Sr6Sb2O11 [P1]; r²SCAN; energy separation between the two highest valence bands: 0.00 eV
CoCuS2 [P21/m]; r²SCAN; energy separation between the two highest valence bands: 0.00 eV